Relaxed structures from a DFT study of these cases:
- an O vacancy with 2 N in place of 2 O beside it near the interface of amorphous HfO2 on amorphous In2O3
- an O vacancy near the interface of amorphous HfO2 on amorphous In2O3

They can include metastable forms and reference structures, such as a clean host or a free molecule. Learned potentials proposed many of the starting structures, and made any amorphous part.

A periodic cell (Hf40In52N2O155, charge +3, net moment 1 μB), relaxed in r2SCAN:
249
Lattice="11 0 0 0 11 0 0 0 26.2338" pbc="T T T"
O 9.521 7.21 0.229
Hf 7.7 8.211 0.189
Hf 5.732 5.46 0.343
O 5.822 9.5 0.257
O 0.015 4.633 0.396
In 1.869 5.729 0.452
O 4.003 6.42 0.469
In 9.812 0.304 0.626
O 1.043 0.868 0.573
O 7.702 0.979 0.739
O 2.71 3.723 0.989
O 2.788 9.701 1.108
In 4.29 8.277 1.34
In 5.706 0.368 1.408
In 0.749 2.964 1.432
O 3.757 1.306 1.6
O 6.593 7.148 1.604
O 8.666 9.424 1.623
O 9.888 2.042 1.929
In 10.747 8.329 1.851
O 1.545 7.21 2.009
In 7.894 2.891 2.065
O 5.612 4.591 2.125
In 2.113 0.166 2.467
O 6.09 2.009 2.689
In 4.206 3.073 2.714
O 0.958 4.712 2.939
O 0.227 10.14 3.041
O 8.19 4.691 3.2
O 5.629 10.172 3.229
O 1.326 1.948 3.309
O 4.323 7.438 3.337
In 7.515 9.226 3.298
In 6.327 6.031 3.476
In 10.129 5.36 3.621
In 2.374 6.392 3.715
O 10 7.468 3.683
In 10.268 1.47 3.973
O 8.234 1.987 4.115
O 3.506 4.501 4.165
O 7.102 7.644 4.477
O 2.69 10.536 4.5
In 6.337 0.924 4.623
O 4.343 1.983 4.681
In 1.603 3.567 4.666
In 4.264 9.009 4.81
O 10.418 3.441 4.936
O 7.921 10.418 4.949
In 0.798 9.543 5.002
O 2.271 8.002 5.184
In 8.135 3.708 5.339
O 6.331 5.042 5.423
O 1.298 5.57 5.537
In 8.894 7.561 5.581
O 10.738 0.445 5.708
O 9.2 5.539 5.697
In 4.781 3.66 5.868
In 3.232 0.818 6.147
O 5.112 10.625 6.146
O 6.697 2.401 6.284
O 1.878 2.521 6.454
O 10.363 8.843 6.451
O 4.602 7.861 6.635
In 9.018 10.54 6.671
In 10.779 4.793 6.849
In 2.636 6.675 6.894
O 4.128 5.138 7.247
In 5.971 6.286 7.22
O 7.568 7.853 7.179
O 4.233 2.254 7.539
In 0.362 1.557 7.562
O 1.917 10.839 7.617
O 9.832 3.084 7.713
In 5.727 9.313 7.841
In 6.069 1.378 8.009
O 1.497 4.907 8.123
O 7.444 10.732 8.11
O 10.164 0.044 8.418
O 1.573 7.608 8.399
O 9.835 5.936 8.526
In 0.467 9.322 8.524
In 2.95 3.55 8.56
O 7.205 5.093 8.647
In 8.205 7.197 9.08
O 5.963 7.642 9.123
O 4.769 10.849 9.068
O 1.525 2.052 9.407
In 9.038 4.005 9.417
In 2.75 0.265 9.6
In 0.672 6.091 9.572
O 9.67 8.729 9.646
O 6.502 2.175 9.877
In 8.696 10.739 9.995
O 4.066 4.226 10.13
In 6.084 4.253 10.222
O 1.471 9.836 10.404
O 10.725 4.445 10.601
O 9.384 1.684 10.714
O 6.752 9.916 10.913
In 5.563 0.667 11.044
In 0.347 2.505 11.152
O 7.991 7.258 11.205
In 5.717 7.834 11.183
O 7.954 4.137 11.294
O 3.639 7.277 11.268
O 3.581 1.022 11.401
O 0.684 6.956 11.431
In 9.883 8.117 11.715
O 5.832 5.737 11.76
O 1.98 4.025 11.916
In 2.11 8.506 11.875
In 3.738 5.286 11.963
O 9.171 10.114 12.069
In 8.312 2.393 12.44
In 0.287 5.159 12.735
In 7.772 5.747 12.707
O 6.754 0.974 12.79
O 0.863 1.349 12.921
In 2.929 2.318 12.937
O 10.164 3.389 13.047
In 7.311 9.977 13.059
O 4.529 3.61 13.186
O 5.918 8.495 13.23
O 9.652 6.616 13.29
O 0.356 8.942 13.278
O 3.218 8.995 13.58
In 10.408 10.777 13.603
O 7.222 3.468 14.105
O 4.109 6.077 14.206
O 9.101 1.253 14.342
O 1.046 6.427 14.328
O 3.415 1.004 14.512
O 1.482 3.895 14.458
O 6.897 5.965 14.583
Hf 0.14 2.511 14.724
Hf 5.408 4.401 14.787
Hf 4.596 8.105 14.812
O 9.036 9.198 14.795
In 2.156 10.273 14.797
Hf 10.631 7.685 14.946
O 0.508 0.472 15.387
Hf 2.462 5.533 15.471
Hf 7.801 2.292 15.564
O 9.598 3.382 15.744
N 6.81 0.301 15.932
O 6.329 8.38 15.927
O 1.122 8.725 15.889
O 3.602 3.936 15.974
Hf 4.632 0.884 16.069
O 9.431 6.275 16.115
O 3.812 9.788 16.099
O 5.789 2.733 16.156
O 3.386 7.225 16.311
Hf 7.324 6.756 16.398
Hf 8.258 9.865 16.59
O 0.89 2.521 16.731
O 5.754 5.437 16.724
N 6.215 10.758 17.034
Hf 9.414 4.612 17.304
O 1.667 5.196 17.296
O 10.09 10.186 17.323
O 3.434 1.281 17.534
O 7.937 3.124 17.497
Hf 2.452 8.498 17.532
Hf 0.371 0.746 17.617
O 8.408 8.187 17.585
Hf 2.539 3.306 17.659
Hf 6.22 4.037 18.024
O 0.607 7.558 18.063
O 7.763 5.589 18.214
O 1.649 10.318 18.219
O 4.413 3.397 18.595
O 8.092 10.643 18.738
O 10.63 4.53 18.803
Hf 10.104 8.649 18.886
O 10.082 1.642 18.959
O 1.553 1.806 19.098
O 3.826 9.387 19.131
Hf 6.24 9.984 19.075
O 2.961 6.896 19.158
Hf 1.153 5.958 19.328
O 6.046 8.003 19.283
Hf 3.025 0.369 19.485
O 2.201 4.147 19.602
O 5.09 0.458 19.739
O 9.092 7.3 19.933
O 6.126 4.584 20.053
Hf 0.224 3.045 20.168
Hf 7.194 6.527 20.171
Hf 8.874 0.704 20.347
O 10.38 10.072 20.271
Hf 4.083 7.827 20.454
Hf 4.12 3.74 20.564
O 0.471 7.635 20.555
O 7.224 1.95 20.668
O 3.546 1.87 20.975
O 6.986 10.309 21.047
O 0.296 5.047 21.154
O 1.946 10.826 21.184
O 9.591 2.582 21.302
O 8.46 5.241 21.273
O 5.476 6.761 21.385
Hf 5.668 0.956 21.655
Hf 0.817 9.251 21.747
Hf 9.896 6.643 21.848
Hf 7.465 3.635 21.858
O 3.208 4.873 21.931
O 2.784 8.187 21.918
O 1.081 2.604 21.991
O 7.787 7.68 21.986
O 5.385 2.989 22.187
O 9.204 0.258 22.327
O 9.993 8.647 22.634
O 4.243 10.983 22.695
Hf 2.46 1.17 22.829
Hf 8.014 9.655 22.848
Hf 1.311 4.539 22.998
O 0.698 6.596 23.121
O 6.438 4.928 23.17
Hf 10.189 1.879 23.271
Hf 6.429 6.934 23.344
O 6.754 0.458 23.529
O 8.194 2.904 23.536
Hf 4.422 4.517 23.623
O 6.129 8.957 23.598
O 0.748 0.67 23.731
O 2.979 2.932 23.803
O 4.505 6.572 23.829
O 1.178 9.141 23.788
O 9.278 6.366 23.883
Hf 2.601 7.42 23.93
O 10.739 3.766 23.971
O 2.495 5.331 24.486
Hf 4.998 10.382 24.531
Hf 10.464 7.979 24.668
O 3.097 0.515 24.84
O 8.551 9.094 24.764
O 3.52 8.986 24.898
O 9.332 1.237 25.027
Hf 7.4 1.883 25.121
In 9.415 4.855 25.348
O 6.878 6.655 25.344
O 5.011 3.932 25.469
O 5.46 1.181 25.606
O 1.291 7.462 25.565
Hf 1.78 10.144 25.584
In 3.545 2.31 25.878
O 7.774 3.766 26.228
O 10.86 9.556 26.21

A periodic cell (Hf40In52N2O155, charge -1, net moment 1 μB), relaxed in r2SCAN:
249
Lattice="11 0 0 0 11 0 0 0 26.2338" pbc="T T T"
O 10.877 9.524 0.011
O 9.509 7.16 0.219
Hf 7.698 8.198 0.188
O 5.863 9.514 0.215
Hf 5.554 5.549 0.315
O 10.99 4.611 0.418
O 3.874 6.53 0.517
In 9.837 0.27 0.624
O 1.077 0.86 0.567
In 1.801 5.739 0.595
O 7.74 0.9 0.734
O 2.72 3.72 0.995
O 2.809 9.7 1.124
In 5.74 0.379 1.377
In 0.767 2.945 1.424
In 4.363 8.345 1.46
O 3.785 1.305 1.589
O 6.478 7.252 1.638
O 8.67 9.346 1.652
O 9.907 2.015 1.888
In 10.712 8.349 1.902
In 7.932 2.904 2.035
O 5.561 4.647 2.082
O 1.492 7.27 2.099
In 2.135 0.171 2.461
O 6.109 2.045 2.633
In 4.198 3.092 2.703
O 1.019 4.764 2.908
O 8.258 4.788 2.937
O 0.198 10.204 3.058
O 5.606 10.139 3.155
O 1.371 1.966 3.286
In 7.471 9.163 3.311
O 4.256 7.471 3.402
In 6.488 5.938 3.45
In 10.141 5.328 3.608
O 10.009 7.454 3.725
In 2.355 6.438 3.797
In 10.279 1.43 3.909
O 8.244 2.035 4.093
O 3.512 4.498 4.193
O 7.132 7.576 4.505
O 2.69 10.541 4.475
In 6.351 0.944 4.563
O 4.367 1.971 4.643
In 1.582 3.6 4.673
O 10.435 3.418 4.769
In 4.232 9.009 4.858
O 7.91 10.439 4.891
In 0.802 9.586 5.029
O 2.24 8.037 5.293
O 6.433 4.957 5.403
In 8.308 3.551 5.58
O 1.287 5.579 5.576
In 8.949 7.513 5.626
O 10.716 0.464 5.681
O 9.228 5.48 5.669
In 4.811 3.665 5.834
In 3.221 0.83 6.117
O 5.114 10.624 6.128
O 6.701 2.336 6.264
O 1.86 2.528 6.437
O 10.369 8.871 6.457
O 4.626 7.838 6.628
In 8.999 10.539 6.636
In 10.77 4.929 7.008
In 2.649 6.686 6.997
In 6.037 6.265 7.144
O 7.594 7.834 7.185
O 4.196 5.126 7.264
O 9.649 3.084 7.438
In 0.346 1.562 7.526
O 4.223 2.256 7.485
O 1.894 10.842 7.558
In 5.759 9.261 7.835
In 6.015 1.297 7.918
O 1.576 4.965 8.135
O 7.433 10.705 8.069
O 10.104 6.407 8.336
O 10.151 0.066 8.375
In 2.963 3.54 8.538
In 0.387 9.213 8.526
O 7.297 5.046 8.611
O 1.715 7.638 8.583
O 4.737 10.832 9.005
In 8.287 7.112 9.084
O 5.954 7.544 9.062
O 1.508 2.097 9.369
In 8.733 3.463 9.367
In 2.691 0.28 9.541
O 6.597 2.242 9.705
In 0.743 6.001 9.733
O 9.589 8.801 9.67
O 10.47 4.318 10.032
In 8.697 10.763 9.962
O 4.025 4.057 10.213
In 6.02 4.351 10.167
O 1.354 9.936 10.372
O 9.305 1.764 10.643
O 6.725 9.884 10.792
In 5.615 0.675 10.911
In 0.359 2.818 11.127
In 5.605 7.847 11.069
O 3.523 7.325 11.199
O 7.942 7.255 11.189
O 3.637 0.976 11.312
O 7.81 4.147 11.329
O 1.671 4.702 11.537
O 0.495 7.112 11.469
O 5.73 5.796 11.688
In 9.745 8.227 11.78
In 2.004 8.583 11.777
In 3.651 5.334 11.964
O 9.107 10.251 12.028
In 8.213 2.448 12.45
O 6.692 0.928 12.709
In 7.688 5.787 12.708
O 1.071 1.68 12.789
O 10.212 3.671 12.899
In 3.121 2.142 12.951
In 0.247 5.475 12.973
In 7.201 9.912 12.958
O 4.468 3.646 13.123
O 5.736 8.488 13.065
O 9.509 6.767 13.408
O 0.154 8.993 13.357
O 3.09 9.089 13.461
In 10.186 10.793 13.746
O 9.272 1.608 14.038
O 3.946 6.054 14.139
O 7.179 3.287 14.174
O 1.552 4.04 14.267
O 3.752 0.963 14.537
Hf 0.16 2.662 14.564
O 6.755 5.83 14.55
O 8.642 9.432 14.611
Hf 4.41 8.039 14.654
In 2.237 10.456 14.704
Hf 5.448 4.199 14.814
O 0.795 6.428 14.823
O 0.587 0.599 15.138
Hf 10.486 7.909 15.143
Hf 2.469 5.462 15.545
O 6.077 8.299 15.622
O 9.678 3.682 15.705
O 1.167 8.914 15.727
Hf 8.107 2.308 15.784
O 3.592 3.785 15.953
O 3.747 9.787 16.115
O 9.146 6.495 16.207
Hf 4.784 0.705 16.31
O 5.954 2.585 16.275
O 3.313 7.201 16.312
Hf 7.081 6.819 16.404
N 9.232 0.776 16.502
O 0.91 2.541 16.603
Hf 8.242 10.02 16.566
O 5.668 5.324 16.708
O 9.963 8.953 16.937
N 6.392 10.84 17.133
Hf 9.386 4.826 17.341
Hf 2.327 8.635 17.334
Hf 0.082 0.894 17.423
O 1.82 5.09 17.423
O 8.077 3.291 17.603
O 3.479 1.151 17.657
Hf 2.551 3.161 17.701
O 7.507 8.349 17.71
Hf 6.237 4.007 18.048
O 0.805 7.466 18.122
O 1.265 10.353 18.072
O 7.624 5.667 18.253
O 4.417 3.375 18.584
O 10.65 4.543 18.8
O 8.577 10.272 18.83
Hf 6.55 9.794 18.935
O 1.467 1.738 19.013
Hf 10.218 8.664 18.962
O 10.046 1.646 19.057
O 3.162 9.087 19.22
Hf 1.283 5.876 19.375
Hf 2.848 0.184 19.453
O 5.794 8.006 19.493
O 3.234 6.256 19.648
O 2.137 3.938 19.676
O 4.941 10.869 19.794
O 9.11 7.282 19.852
O 6.102 4.569 20.072
Hf 0.213 3.006 20.161
Hf 7.146 6.543 20.164
Hf 8.927 0.623 20.42
O 10.539 10.034 20.398
Hf 4.09 3.751 20.541
O 7.202 1.883 20.556
O 0.506 7.564 20.595
Hf 4.04 7.726 20.561
O 3.626 1.765 20.82
O 7.16 10.335 20.995
O 0.291 5.01 21.193
O 9.567 2.562 21.349
O 8.406 5.228 21.259
O 1.956 10.789 21.28
Hf 5.606 0.839 21.454
O 5.501 6.677 21.533
Hf 7.455 3.556 21.812
Hf 9.888 6.605 21.828
Hf 0.87 9.165 21.82
O 7.814 7.676 21.945
O 1.079 2.547 22.016
O 3.183 4.773 22.014
O 5.374 2.918 22.114
O 2.785 8.104 22.096
O 9.275 0.21 22.384
O 10.014 8.588 22.658
O 4.288 10.99 22.71
Hf 2.492 1.139 22.843
Hf 8.015 9.632 22.859
Hf 1.303 4.52 23.038
O 6.476 4.811 23.215
O 0.63 6.539 23.209
Hf 10.228 1.854 23.284
Hf 6.546 6.829 23.362
O 6.802 0.338 23.541
O 8.188 2.798 23.488
Hf 4.453 4.454 23.622
O 6.154 8.857 23.607
O 0.81 0.648 23.797
O 3.01 2.877 23.84
O 9.161 6.335 23.852
O 1.167 9.087 23.872
O 10.725 3.737 24.006
O 4.602 6.473 24.001
Hf 2.654 7.357 24.058
O 2.497 5.283 24.52
Hf 5.052 10.352 24.517
Hf 10.469 7.923 24.686
O 8.571 9.063 24.78
O 3.148 0.471 24.856
O 3.546 8.965 24.921
O 9.383 1.185 25.027
Hf 7.449 1.812 25.097
In 9.387 4.85 25.363
O 6.906 6.588 25.419
O 4.982 3.934 25.514
O 5.493 1.18 25.578
O 1.273 7.4 25.62
Hf 1.804 10.135 25.593
In 3.561 2.285 25.885
O 7.851 3.63 26.172

A periodic cell (Hf40In52N2O155), relaxed in r2SCAN:
249
Lattice="11 0 0 0 11 0 0 0 26.2338" pbc="T T T"
O 10.86 9.503 0.011
O 9.503 7.148 0.237
Hf 7.694 8.166 0.189
O 5.833 9.478 0.243
Hf 5.573 5.487 0.329
O 10.977 4.595 0.428
In 1.802 5.714 0.55
O 3.89 6.463 0.534
In 9.822 0.247 0.62
O 1.06 0.837 0.574
O 7.719 0.887 0.746
O 2.711 3.689 1.001
O 2.786 9.67 1.116
In 5.722 0.346 1.387
In 0.757 2.923 1.424
In 4.327 8.301 1.421
O 3.773 1.274 1.597
O 6.505 7.208 1.658
O 8.655 9.338 1.656
O 9.899 1.99 1.889
In 10.702 8.318 1.888
In 7.917 2.856 2.041
O 5.569 4.604 2.106
O 1.48 7.23 2.083
In 2.116 0.142 2.449
O 6.092 2.011 2.652
In 4.183 3.061 2.706
O 1.009 4.735 2.918
O 8.246 4.707 3.03
O 0.192 10.169 3.069
O 5.615 10.137 3.2
O 1.366 1.939 3.293
In 7.464 9.122 3.309
O 4.241 7.47 3.386
In 6.489 5.911 3.457
In 10.143 5.311 3.618
O 9.981 7.433 3.72
In 2.35 6.412 3.78
In 10.283 1.399 3.904
O 8.242 1.961 4.096
O 3.501 4.48 4.193
O 7.116 7.549 4.522
O 2.683 10.523 4.482
In 6.343 0.904 4.567
O 4.352 1.956 4.653
In 1.566 3.581 4.675
O 10.419 3.389 4.766
In 4.231 8.999 4.849
O 7.896 10.374 4.919
In 0.8 9.562 5.032
O 2.237 8.011 5.282
O 6.421 4.946 5.416
In 8.299 3.538 5.526
O 1.265 5.563 5.572
In 8.937 7.494 5.632
O 10.714 0.44 5.683
O 9.226 5.464 5.683
In 4.803 3.652 5.83
In 3.209 0.82 6.117
O 5.106 10.62 6.143
O 6.697 2.322 6.249
O 1.847 2.516 6.44
O 10.364 8.849 6.455
O 4.622 7.838 6.627
In 8.997 10.521 6.638
In 10.755 4.915 7.027
In 2.633 6.671 6.985
In 6.026 6.262 7.146
O 7.585 7.822 7.196
O 4.186 5.124 7.251
O 9.635 3.064 7.424
In 0.335 1.549 7.524
O 4.213 2.256 7.482
O 1.889 10.831 7.557
In 5.748 9.251 7.849
In 6.003 1.288 7.901
O 1.576 4.964 8.128
O 7.425 10.7 8.071
O 10.096 6.41 8.345
O 10.146 0.049 8.371
In 2.956 3.536 8.54
In 0.373 9.193 8.536
O 7.279 5.047 8.604
O 1.709 7.631 8.569
O 4.728 10.834 8.997
In 8.273 7.101 9.097
O 5.941 7.541 9.082
In 8.718 3.458 9.345
O 1.504 2.088 9.357
In 2.679 0.269 9.541
O 6.581 2.246 9.684
In 0.747 5.997 9.737
O 9.568 8.798 9.668
O 10.481 4.292 9.969
In 8.686 10.759 9.958
O 4.02 4.077 10.204
In 6.012 4.363 10.175
O 1.355 9.916 10.37
O 9.284 1.76 10.614
O 6.691 9.879 10.797
In 5.599 0.685 10.896
In 0.353 2.827 11.114
In 5.607 7.839 11.108
O 7.927 7.244 11.2
O 3.522 7.325 11.204
O 3.626 0.988 11.296
O 7.819 4.164 11.291
O 1.66 4.724 11.511
O 0.477 7.125 11.459
O 5.729 5.785 11.722
In 9.722 8.23 11.787
In 1.998 8.577 11.8
In 3.641 5.34 11.978
O 9.085 10.259 12.013
In 8.201 2.463 12.415
O 6.675 0.955 12.685
In 7.69 5.767 12.737
O 1.066 1.696 12.765
O 10.207 3.686 12.863
In 3.111 2.138 12.955
In 0.244 5.483 12.969
In 7.173 9.936 12.951
O 4.443 3.653 13.122
O 5.74 8.486 13.122
O 9.5 6.766 13.412
O 0.123 9.002 13.354
O 3.084 9.067 13.481
In 10.14 10.797 13.753
O 9.262 1.639 13.998
O 7.171 3.369 14.112
O 3.972 6.057 14.174
O 1.548 4.044 14.251
O 3.723 0.954 14.533
Hf 0.156 2.666 14.545
O 6.781 5.877 14.594
O 8.575 9.462 14.582
Hf 4.414 8.063 14.725
In 2.218 10.441 14.722
Hf 5.424 4.242 14.811
O 0.794 6.432 14.799
O 0.558 0.592 15.11
Hf 10.485 7.917 15.132
Hf 2.455 5.471 15.553
Hf 8.099 2.369 15.728
O 9.682 3.722 15.671
O 1.182 8.867 15.7
O 6.072 8.308 15.759
O 3.578 3.797 15.954
O 3.74 9.777 16.108
O 5.956 2.585 16.232
Hf 4.762 0.703 16.306
O 9.184 6.53 16.25
O 3.297 7.199 16.339
Hf 7.099 6.814 16.444
N 9.176 0.821 16.456
Hf 8.192 10.068 16.534
O 0.885 2.524 16.587
O 5.663 5.323 16.715
O 10.004 9.119 16.85
N 6.33 10.786 17.148
Hf 9.397 4.821 17.34
Hf 0.048 0.878 17.399
O 1.762 5.09 17.411
Hf 2.255 8.605 17.364
O 8.072 3.302 17.569
O 3.506 1.186 17.673
Hf 2.522 3.166 17.702
O 7.738 8.343 17.776
Hf 6.225 3.996 18.042
O 1.37 10.425 17.951
O 0.686 7.488 18.14
O 7.613 5.652 18.257
O 4.391 3.405 18.575
O 10.624 4.515 18.819
Hf 9.953 8.615 18.845
O 8.51 10.352 18.798
Hf 6.519 9.774 18.943
O 1.444 1.738 18.994
O 10.03 1.62 19.054
O 3.111 9.079 19.226
Hf 2.825 0.175 19.427
Hf 1.228 5.873 19.396
O 5.788 7.943 19.397
O 3.178 6.272 19.619
O 2.114 3.933 19.68
O 4.917 10.816 19.813
O 9.078 7.183 19.891
O 6.09 4.532 20.081
Hf 0.195 2.977 20.168
Hf 7.115 6.488 20.186
O 10.481 9.92 20.282
Hf 8.901 0.614 20.416
Hf 4.064 3.715 20.541
Hf 4.019 7.72 20.525
O 7.175 1.847 20.562
O 0.495 7.449 20.655
O 3.612 1.737 20.81
O 7.143 10.292 20.997
O 0.26 4.942 21.222
O 8.378 5.176 21.284
O 1.887 10.782 21.251
O 9.542 2.521 21.357
Hf 5.584 0.801 21.468
O 5.473 6.684 21.515
Hf 0.82 9.118 21.749
Hf 7.425 3.517 21.827
Hf 9.874 6.543 21.841
O 1.055 2.498 22.022
O 3.165 4.747 22.016
O 7.785 7.637 21.963
O 5.348 2.88 22.131
O 2.768 8.089 22.063
O 9.295 0.149 22.364
O 9.994 8.54 22.642
O 4.253 10.948 22.708
Hf 2.457 1.092 22.841
Hf 8.007 9.59 22.851
Hf 1.29 4.467 23.052
O 6.44 4.791 23.214
O 0.616 6.482 23.241
Hf 10.209 1.808 23.288
Hf 6.498 6.81 23.365
O 6.778 0.322 23.525
O 8.177 2.783 23.509
Hf 4.426 4.42 23.629
O 6.141 8.838 23.623
O 0.793 0.623 23.836
O 2.975 2.844 23.84
O 1.14 9.061 23.828
O 9.158 6.297 23.878
O 10.719 3.678 24.028
O 4.561 6.45 23.975
Hf 2.625 7.333 24.014
O 2.48 5.253 24.538
Hf 5.026 10.324 24.514
Hf 10.459 7.89 24.674
O 8.562 9.03 24.778
O 3.131 0.436 24.86
O 3.524 8.929 24.909
O 9.345 1.136 25.022
Hf 7.42 1.782 25.097
In 9.38 4.794 25.355
O 6.876 6.571 25.421
O 4.968 3.892 25.519
O 5.475 1.139 25.585
O 1.278 7.412 25.616
Hf 1.777 10.091 25.566
In 3.534 2.247 25.885
O 7.822 3.615 26.192

A periodic cell (Hf40In52N2O155, charge +1, net moment 1 μB), relaxed in r2SCAN:
249
Lattice="11 0 0 0 11 0 0 0 26.2338" pbc="T T T"
O 9.5 7.174 0.229
Hf 7.69 8.186 0.168
O 5.839 9.505 0.229
Hf 5.578 5.508 0.295
O 10.949 4.599 0.41
In 1.794 5.696 0.504
O 3.884 6.474 0.503
In 9.809 0.258 0.639
O 1.042 0.851 0.577
O 7.703 0.92 0.746
O 2.681 3.697 0.994
O 2.773 9.678 1.129
In 5.699 0.37 1.379
In 0.722 2.928 1.417
In 4.325 8.313 1.383
O 3.746 1.291 1.589
O 6.478 7.224 1.615
O 8.648 9.374 1.627
O 9.869 2.008 1.925
In 10.703 8.318 1.853
In 7.879 2.87 2.026
O 1.465 7.192 2.049
O 5.554 4.617 2.074
In 2.093 0.154 2.46
O 6.066 2.019 2.668
In 4.175 3.075 2.689
O 0.93 4.696 2.92
O 0.182 10.149 3.038
O 8.152 4.679 3.163
O 5.567 10.148 3.182
O 1.307 1.935 3.305
In 7.446 9.193 3.269
In 6.298 6.01 3.449
O 4.267 7.43 3.367
In 10.093 5.342 3.594
In 2.336 6.395 3.733
O 9.951 7.449 3.678
In 10.239 1.457 3.959
O 8.2 1.978 4.103
O 3.472 4.494 4.154
O 7.061 7.618 4.466
O 2.644 10.536 4.5
In 6.297 0.923 4.603
O 4.307 1.977 4.66
In 1.563 3.565 4.653
In 4.206 9.004 4.818
O 10.382 3.433 4.902
O 7.865 10.404 4.909
In 0.751 9.549 4.996
O 2.212 8.008 5.206
In 8.107 3.69 5.335
O 6.301 5.03 5.402
O 1.259 5.565 5.528
In 8.858 7.547 5.565
O 10.695 0.447 5.701
O 9.162 5.524 5.668
In 4.743 3.661 5.848
In 3.186 0.825 6.143
O 5.061 10.624 6.115
O 6.652 2.394 6.27
O 1.831 2.526 6.443
O 10.315 8.847 6.43
O 4.559 7.865 6.626
In 8.966 10.539 6.636
In 10.732 4.809 6.856
In 2.59 6.676 6.911
O 4.094 5.145 7.222
In 5.941 6.288 7.2
O 7.541 7.851 7.159
O 4.186 2.27 7.516
In 0.312 1.576 7.563
O 1.866 10.865 7.618
O 9.773 3.091 7.676
In 5.683 9.336 7.822
In 6.014 1.396 8.013
O 7.39 10.757 8.05
O 1.464 4.939 8.115
O 10.104 0.059 8.388
O 1.53 7.624 8.41
O 9.803 5.941 8.49
In 0.416 9.336 8.519
In 2.904 3.566 8.551
O 7.173 5.084 8.638
O 4.703 10.867 9.045
In 8.187 7.191 9.064
O 5.911 7.639 9.053
O 1.469 2.094 9.399
In 8.987 3.935 9.451
In 2.695 0.315 9.616
In 0.617 6.106 9.587
O 9.646 8.717 9.609
O 6.456 2.181 9.875
In 8.65 10.812 9.953
O 4.014 4.237 10.111
In 6.032 4.261 10.219
O 1.404 9.883 10.387
O 10.656 4.498 10.576
O 9.329 1.822 10.658
O 6.732 9.955 10.788
In 5.516 0.678 11.073
In 5.591 7.843 11.071
In 0.333 2.615 11.191
O 3.518 7.292 11.189
O 7.934 7.311 11.175
O 7.875 4.169 11.33
O 3.537 1.081 11.403
O 0.627 6.971 11.461
O 5.763 5.792 11.671
In 9.826 8.15 11.715
In 2.027 8.544 11.848
O 1.921 4.114 11.928
O 9.179 10.196 11.93
In 3.691 5.314 11.961
In 8.239 2.434 12.491
In 7.684 5.825 12.693
O 6.726 0.891 12.793
In 0.233 5.274 12.841
O 0.885 1.393 12.894
In 7.296 9.879 12.928
In 2.921 2.371 13.017
O 10.181 3.488 13.028
O 5.771 8.501 13.038
O 4.574 3.616 13.103
O 9.553 6.697 13.321
O 0.236 8.947 13.267
O 3.155 9.102 13.488
In 10.361 10.832 13.522
O 3.939 6.054 14.11
O 9.154 1.418 14.168
O 7.227 3.319 14.203
O 1.525 3.841 14.434
O 6.727 5.87 14.523
O 8.771 9.371 14.524
O 3.606 1.059 14.553
Hf 0.069 2.552 14.705
O 0.811 6.346 14.662
Hf 4.478 8.051 14.657
In 2.224 10.462 14.716
Hf 5.445 4.211 14.793
Hf 10.525 7.862 15.068
O 0.482 0.481 15.295
Hf 2.456 5.457 15.51
O 6.221 8.36 15.565
O 1.214 8.825 15.685
Hf 7.967 2.228 15.799
O 9.604 3.567 15.761
O 3.612 3.82 15.958
O 3.8 9.77 16.079
O 5.888 2.588 16.228
O 9.159 6.42 16.17
Hf 4.75 0.71 16.252
O 3.379 7.174 16.299
Hf 7.111 6.777 16.373
Hf 8.187 9.851 16.443
N 9.22 0.713 16.581
O 0.888 2.497 16.693
O 5.681 5.338 16.7
O 9.961 8.894 16.882
N 6.464 10.911 17.031
Hf 2.362 8.583 17.324
Hf 9.353 4.757 17.351
O 1.802 5.087 17.39
Hf 0.152 0.83 17.503
O 3.463 1.134 17.623
O 8.005 3.22 17.619
Hf 2.558 3.167 17.678
O 7.506 8.338 17.686
Hf 6.207 4.011 18.051
O 0.827 7.458 18.107
O 1.32 10.292 18.073
O 7.632 5.647 18.243
O 4.414 3.331 18.585
O 10.64 4.524 18.792
O 8.586 10.271 18.782
Hf 10.216 8.641 18.927
Hf 6.569 9.83 18.901
O 10.023 1.639 19.034
O 1.471 1.685 19.052
O 3.231 9.076 19.188
Hf 2.885 0.165 19.448
Hf 1.282 5.858 19.356
O 5.834 8.045 19.507
O 2.134 3.92 19.649
O 3.235 6.247 19.619
O 4.982 10.914 19.742
O 9.103 7.281 19.834
O 6.087 4.565 20.062
Hf 0.209 2.986 20.155
Hf 7.148 6.541 20.156
Hf 8.927 0.604 20.414
O 10.541 10.022 20.359
Hf 4.084 3.735 20.535
Hf 4.051 7.712 20.54
O 7.21 1.876 20.569
O 0.498 7.544 20.571
O 3.631 1.746 20.826
O 7.172 10.326 20.965
O 0.29 4.986 21.18
O 8.405 5.216 21.246
O 9.573 2.534 21.35
O 1.968 10.761 21.264
Hf 5.611 0.841 21.449
O 5.501 6.659 21.51
Hf 7.457 3.55 21.815
Hf 9.89 6.59 21.811
Hf 0.866 9.146 21.792
O 7.811 7.658 21.942
O 1.079 2.525 22.006
O 3.176 4.761 22.004
O 5.374 2.912 22.111
O 2.787 8.093 22.066
O 9.277 0.187 22.379
O 10.01 8.571 22.637
O 4.289 10.972 22.697
Hf 2.486 1.119 22.828
Hf 8.013 9.613 22.844
Hf 1.3 4.498 23.019
O 6.47 4.803 23.216
O 0.639 6.527 23.183
Hf 10.225 1.827 23.287
Hf 6.522 6.824 23.345
O 6.797 0.338 23.532
O 8.195 2.814 23.506
Hf 4.447 4.435 23.611
O 6.146 8.853 23.599
O 0.805 0.631 23.8
O 3.001 2.861 23.828
O 1.164 9.076 23.847
O 9.181 6.316 23.85
O 10.734 3.708 24
O 4.582 6.46 23.973
Hf 2.643 7.348 24.025
O 2.48 5.269 24.518
Hf 5.036 10.342 24.504
Hf 10.461 7.91 24.666
O 3.135 0.452 24.848
O 8.563 9.046 24.762
O 3.535 8.944 24.928
O 9.361 1.174 25.038
Hf 7.427 1.796 25.085
In 9.37 4.796 25.316
O 6.899 6.582 25.397
O 4.963 3.905 25.505
O 5.473 1.162 25.577
O 1.264 7.399 25.599
Hf 1.781 10.12 25.573
In 3.531 2.269 25.873
O 7.807 3.647 26.192
O 10.86 9.521 26.226
